Simulation summary

tetragonal ordered Mg₀.₅Cd₀.₅Te (space group P4̄m2) by AM05 (remark: doubtful: it includes the strain energy of another functional's geometry) => alloy formation enthalpy from the F4̄3m parent compounds CdTe and MgTe 1.846 meV atom⁻¹
hexagonal B2 Ir3 Sc1 (space group P6/mmm) by PET-OMat-S (machine-learned potential) => volume 13.1 Å3/atom
tetragonal Cd1 Mg2 S5 Zn2 (space group I4̄m2) by OFR2 => calculated band gap Eg 2.26 eV
D019 Ni₃Sn, ε_biax = +0.8% in the (101̄0) plane by vdW-DF-cx => density of states within about 0.2 eV of the Fermi energy 0.594 states/eV per atom
orthorhombic ordered AlAs₀.₅Sb₀.₅ (space group Pmm2) by DFT (r2SCAN) => volume 26.0 Å3/atom
cubic Cu5 Nb1 (space group F4̄3m) by DFT-PBEsol => volume 12.5 Å3/atom
ScAgTe2 (space group R3m) by HSE06+D3 => calculated smallest direct gap 1.830 eV, relative energy E_rel (reference: P3̄m1 structure) -5.84 meV atom⁻¹
monoclinic B8 Cr1 Fe1 (space group P2/m) by DFT-PBEsol => longitudinal sound speed in the polycrystalline material 11.67 km s⁻¹, transverse elastic wave velocity in the polycrystal 7.378 km s⁻¹, elastic Debye temperature θD 1255 K
tetragonal Al1 Ga1 Se4 Zn1 (space group I4̄) by DFT-PBEsol => ρ 4.810 g/cm³, ⟨dNN⟩ 2.416 Å, unit-cell parameter a 5.506 Å, c 10.88 Å, mean bond length at the Al site for 4-fold coordination 2.408 Å, mean bond length at the Ga site for 4-fold coordination 2.424 Å
rhombohedral Mo2 Ta5 (space group R3̄m) by DFT-PBEsol => volume 16.9 Å3/atom
MgSiPSb (space group I212121) by hybrid DFT (HSE06) => calculated band gap Eg 1.33 eV
B-V₂O₅ (space group C2/c), ε_biax = +4.5% in the (010) plane by DFT-PBEsol => lowest zone-center optical phonon frequency (negative if imaginary) 67.43 cm^-1, direction-averaged optical dielectric constant 8.583, polarization-averaged long-wavelength refractive index 2.930 [measured: unstrained V2O5 (Pmmn): electronic permittivity = 4, refractive index = 2.42]
trigonal Al1 As2 Ga2 P1 (space group P3m1), at 2 gigapascals by DFT (r2SCAN) => volume 21.4 Å3/atom
tetragonal Cu1 In3 Sr1 (space group I4mm) by DFT-PBEsol => resistivity–mean free path product in the basal plane 12.62 10⁻¹⁶ Ω m², ρλ along the c-axis 14.54 10⁻¹⁶ Ω m², Hill-averaged Poisson ratio 0.291, longitudinal sound speed in the polycrystalline material 3.622 km s⁻¹, transverse elastic wave velocity in the polycrystal 1.966 km s⁻¹, elastic Debye temperature θD 225.8 K
rhombohedral Au1 C4 Cs3 N4 (space group R3c) by DFT-PBEsol => lowest zone-center optical phonon frequency (negative if imaginary) 15.66 cm^-1, direction-averaged optical dielectric constant 2.738, polarization-averaged long-wavelength refractive index 1.655, optical birefringence (extraordinary minus ordinary) 0.004
Cd2AlNO2 (space group Cmc21) by DFT-PBEsol => formation energy -1.25 eV atom⁻¹
monoclinic Ca1 Nb2 O6 (space group C2/m), keeping the SrNb₂O₆ lattice by MGGAC => calculated band gap Eg 4.32 eV
In4Ga3Sb3As4 (space group R3m) by DFT (r2SCAN) => volume 28.8 Å3/atom
trigonal Al1 Bi1 Ga1 P1 (space group P3m1), keeping the GaAlPSb lattice by r2SCAN+rVV10 (remark: doubtful: the gap is so narrow that the bands may be crossed or inverted) => calculated smallest direct gap 0.054 eV
hexagonal Hg2 Mg1 Se3 (space group P6₃mc) by rSCAN => calculated smallest direct gap 0.188 eV
ZrNbSn (space group I4/mmm), +2% biaxial strain in the (110) plane by MACE-MPA-0 (machine-learned potential) (remark: without LO-TO splitting) => highest-frequency Γ mode without LO–TO splitting 208 cm^-1
In2Si2S3O3 (space group P1), +1% uniaxial strain along [001] by DFT (r2SCAN) (remark: without LO-TO splitting) => highest-frequency Γ mode without LO–TO splitting 874 cm^-1
orthorhombic Cr2 V3 W7 (space group Immm), ε_biax = +3.6% in the (100) plane, all other strains zero by DFT (r2SCAN) (remark: without LO-TO splitting) => highest-frequency Γ mode without LO–TO splitting 287 cm^-1
orthorhombic B4 Sc1 Ta1 (space group Immm) by DFT (r2SCAN) => unit-cell parameter a 3.092 Å, b 5.355 Å, c 6.783 Å, ρ 7.959 g/cm³, ⟨dNN⟩ 2.002 Å